Computed values

With r²SCAN, we obtain for TeO$_{2}$ (tellurium dioxide) (P-42$_{1}$m, No. 113) an E$_{form}$ of -1.05 eV atom⁻¹. Experiment gives TeO2 (P41212) a formation enthalpy of -322.4 kJ/mol (298 K). With r²SCAN, we obtain for Li4YMg12Al12 (I-43m) a bulk elastic modulus of 53 GPa. With r2SCAN, intrinsic part, bands filled at 300 K, we obtain for Bi$_{3}$Os$_{3}$O$_{11}$ (Pn-3, No. 201) (remark: without its moments) a r2SCAN SHC of 231 ħ/e S/cm and an unconventional spin Hall conductivity (r²SCAN, spin polarisation along the spin flow) of 79 ħ/e S/cm. With r²SCAN, we obtain for LaErSc$_{2}$O$_{6}$ (Pmc2$_{1}$, No. 26) a crystal density of 6.45 g/cc and an E$_{hull}$ (compound itself excluded from the hull) of 29 meV/atom. Calculations on NbOI2 (C2) with r2SCAN+D4 yield a rigidity modulus of 18 GPa and an E of 43 GPa. Calculations on CuBe$_{2}$AlO$_{4}$ (P-3m1, No. 164) with r2SCAN+U yield a high-frequency dielectric constant ε$_{∞}$ of 4.10, a frequency of the lowest-lying optical mode of 124 cm⁻¹, a frequency of the highest optical mode at the Γ point (LO–TO splitting included) of 1029 cm⁻¹ and a negative-permittivity bandwidth in the 770–1250 cm⁻¹ range of 94 cm⁻¹. With r²SCAN, we obtain for TlSn$_{2}$Br$_{5}$ (I4/mcm, No. 140) a bulk elastic modulus of 14 GPa. With r²SCAN, we obtain for Mg4Zr12C3N13 (R-3m) an intermediate-to-maximum principal plasma frequency ratio of 1, a flat-surface solar absorptance of 54 %, a visible light transmittance of a film 200 nm thick of 9 %, a plasmonic quality factor −ε$_{1}$/ε$_{2}$ at 555 nm of 0.00, a reflectance at 555 nm of 9 % and a reflectance difference between polarizations at 555 nm of 0 points. With r²SCAN, we obtain for NaSrCl4 (I41/amd) a Drude plasma frequency for E ∥ a of 0.07 eV, a plasma frequency ω$_{p}$ along b of 0.07 eV and a plasma frequency ω$_{p}$ along c of 3.21 eV. Calculations on ZrNbN (P4/mmm, No. 123) with r²SCAN yield an E$_{form}$ of -1.29 eV atom⁻¹. Calculations on a (031) slab of OF$_{2}$ (oxygen difluoride) (Aea2, No. 41) with r2SCAN+rVV10 yield an E$_{surf}$ of 0.09 J/m2. With r2SCAN+rVV10, for the best-conducting or the mean polarisation, we obtain for Li5Mg2Cu4Ge4 (F-43m) an energy of the first plasmon for the polarisation of highest conductivity or averaged over polarisations of 2.02 eV. Calculations on Fe$_{4}$B$_{6}$O$_{13}$ (Cm, No. 8) with r2SCAN+U (remark: the magnetic order is undecided) yield a largest local moment of 3.30 Bohr magnetons and a saturation magnetization of 0.00 T. With r²SCAN, we obtain for a (10-12) slab of Ba$_{3}$Sn$_{2}$SbO$_{9}$ (P-3m1, No. 164) an E$_{surf}$ of 0.88 J/m2. With r2SCAN+rVV10, we obtain for the (201) surface of Tl2PdAs4Se8 (C2/c) (remark: may be polar) an E$_{surf}$ of 0.29 J/m2. With r²SCAN, we obtain for Ta$_{8}$W (P-31m, No. 162) a net magnetic moment μ of 0.00 μB per atom. Calculations on MgNi$_{3}$O$_{7}$ (P-1, No. 2) with r²SCAN yield a rigidity modulus of 96 GPa and an E of 247 GPa. With r2SCAN+rVV10, we obtain for Zn$_{2}$SnSiAs$_{4}$ (I-42m, No. 121) a crystal density of 5.22 g/cc and an E$_{coh}$ of 3.22 eV atom⁻¹. Calculations on 4H-gallium phosphide with r²SCAN yield an E$_{form}$ of -0.52 eV atom⁻¹. In the lab, GaP (F-43m) shows a formation enthalpy of -24 kcal/mol (298 K). With r²SCAN, we obtain for Tb3O4F (R-3m) a crystal density of 8.59 g/cc. With Boltzmann equation in PET-MAD, on a structure that the potential relaxed and DFT didn't, we obtain for LaYB$_{2}$O$_{6}$ (P2$_{1}$/c, No. 14) (temperature: 300) a Tr(κ$_{L}$)/3 at 300 K (BTE, ML interatomic potential) of 1.21 W/mK, a κ$_{L}$ along the highest-κ$_{L}$ direction (BTE, MLIP, 300 K) of 1.28 W/mK, a lowest directional lattice thermal conductivity at 300 K from the Boltzmann transport equation with a machine-learning interatomic potential of 1.09 W/mK, a κ$_{L}$,max/κ$_{L}$,min at 300 K (MLIP, BTE) of 1.18, an orientation-averaged phonon thermal conductivity at 300 K excluding phonon-isotope scattering (BTE with MLIP force constants) of 1.32 W/mK and a phonon ⟨Γ/ω⟩ at 300 K (MLIP, BTE) of 4.48 %. With HSE06, we obtain for NbIrSi (F-43m, No. 216) a net magnetic moment μ of 0.00 μB per atom. With r²SCAN, we obtain for BaGe$_{2}$P$_{2}$ (R-3m, No. 166) a bulk elastic modulus of 47 GPa. With Boltzmann equation in the hybrid HSE06, we obtain for MoO$_{3}$ (molybdenum trioxide) (P6$_{3}$/m, No. 176) (temperature: 300) a mean phonon thermal conductivity at 300 K from Boltzmann transport with the HSE06 hybrid functional of 3.73 W/mK, a HSE06 lattice thermal conductivity along the least conductive direction at 300 K of 1.53 W/mK, a HSE06 anisotropy ratio (max/min) of the lattice thermal conductivity at 300 K of 5.3, a HSE06 average phonon linewidth-to-frequency ratio at 300 K of 2.4 % and a wave-like tunneling fraction of κ$_{L}$ at 300 K from the Boltzmann transport equation with HSE06 of 6.69 %.